Computed values

Within MACE-MPA-0 (machine-learned potential), quartz (SiO2) (space group No. 154) (+2.25% uniaxial strain parallel to [0001]) is found to have a strain energy of 1.905 meV atom⁻¹ and a uniaxial stress (+ tensile, − compressive) of 2.047 GPa. Within r2SCAN meta-GGA, NaMnBi (space group P4/nmm) (+0.75% biaxial strain in the (110) plane) (remark: doubtful) is found to have a maximum first-shell bond length around sodium of 3.472 angstrom. Within DFT (PBE), Ag1 In1 (space group No. 187) is found to have a heat of formation of 0.02 eV atom⁻¹. Within SevenNet-0 (machine-learned potential), As2 In5 P3 (space group No. 160) (+1% uniaxial strain parallel to [0001]) is found to have a volume of 27.7 A^3/atom. Within r2SCAN meta-GGA, InGa2AlSe6 (space group Cm) is found to have a calculated E_gap of 1.11 eV. Within r2SCAN meta-GGA, a two-dimensional structure of Se1 Te3 W2 (uniaxial strain of +3% in the sheet plane, transverse to the shortest primitive vector) (remark: doubtful) is found to have an ionization potential of 4.83 eV. Within DFT (PBEsol), Al1 Se2 Tl1 (space group No. 140) ((100) in-plane biaxial strain of +1.5%) is found to have a strain energy of 2.668 meV atom⁻¹ and a ⟨σ∥⟩ (tension positive) of 1.095 GPa. Within MACE-MPA-0 (machine-learned potential), Cd3 Pt3 Sn2 (space group No. 6) ((001) in-plane biaxial strain of -1%) (remark: doubtful: it relaxed to a cell whose proportions differ from the given one's by over 8%) is found to have a volume of 20.4 A^3/atom. AlB2-type NbB2 (space group No. 191) was studied in DFT (PBEsol), where its elastic tensor component C13 equals 193.9 GPa, its elastic tensor component C33 equals 469.8 GPa, its elastic tensor component C44 equals 235.3 GPa, its polycrystalline Poisson's ratio ν (Hill average) equals 0.210, its longitudinal sound speed in the polycrystalline material equals 9.223 km/s and its shear sound speed (polycrystalline) equals 5.585 km/s. Within SevenNet-0 (machine-learned potential), C5 Ge6 Si1 (space group No. 8) (remark: doubtful: it relaxed to a cell whose proportions differ from the given one's by over 8%) is found to have a heat of formation of 0.62 eV atom⁻¹. Within r2SCAN meta-GGA, a two-dimensional structure of Sb1 Sc1 Se2 Te1 is found to have a calculated lowest direct band-gap energy E_dir of 0.844 eV. Within DFT (PBE), Ge1 O1 Te3 (space group No. 8) is found to have a calculated E_gap of 0.00 eV.